Calculated properties

- C4H2Cl2N4O2 (C2/c): r2SCAN+rVV10 with HSE06 band edges (remark: Its two limits cross in one growth, so at every Fermi level some native defect's formation energy is below zero, and by these energies the crystal would disorder or decompose in that growth) Fermi-level limit for hole doping measured upward from the top of the valence band 2.45 eV, E_C − E_F at the n-type dopability limit 3.09 eV